Calculated properties

- TiNi14Al in P4/mmm, (101) surface plane: r2SCAN (remark: on the TiNi7 side of (101), N next to Ni and Ti, H to Ni) r2SCAN energy of NH3 fragments coadsorbed on neighboring sites -1.69 eV
- Heusler Co2TiSn in Fm-3m, (110) surface: r2SCAN (remark: on (110), nearest to Co and Ti) r2SCAN energy of NH3 fragments coadsorbed on neighboring sites -1.34 eV
- SrTi2N3 in Immm, (010) surface plane: r2SCAN (remark: on (010), N next to Sr, H to N) r2SCAN energy of NH3 fragments coadsorbed on neighboring sites -0.59 eV
- Nd2YTaN4 in C2/c, (20-1) surface: r2SCAN (remark: on (20−1), N next to Nd, H to N) r2SCAN energy of NH3 fragments coadsorbed on neighboring sites -1.11 eV
- Ca2AgSi3 in Fmmm, (111) surface: r2SCAN (remark: on (111), N next to Ag and Ca, H to Si) r2SCAN energy of NH3 fragments coadsorbed on neighboring sites -0.61 eV
- Sr2C2O in Pnma, (001) surface plane: r2SCAN (remark: on (001), N next to Sr, H to C) r2SCAN energy of NH3 fragments coadsorbed on neighboring sites -0.15 eV
- Ca2NiSi3 in Fmmm, (111) surface plane: r2SCAN (remark: on (111), N next to Ca and Si, H to Ni and Si) r2SCAN energy of NH3 fragments coadsorbed on neighboring sites -1.36 eV
- Ti5TaC6 in C2/m, (131) surface: r2SCAN (remark: on (131), N next to Ti, H to C) r2SCAN energy of NH3 fragments coadsorbed on neighboring sites 0.11 eV
- Sc2SnO in Pnma, (210) surface plane: r2SCAN (remark: on (210), next to Sc) r2SCAN energy of NH3 fragments coadsorbed on neighboring sites -1.00 eV
- Sr2CaAs4 in Fdd2, (010) surface: r2SCAN (remark: on (010), N next to Ca and Sr, H to As) r2SCAN energy of NH3 fragments coadsorbed on neighboring sites -0.48 eV
- HfTa3C4 in Pm-3m, (100) surface plane: r2SCAN (remark: on the TaC side of (100), N next to Ta, H to C) r2SCAN energy of NH3 fragments coadsorbed on neighboring sites -0.16 eV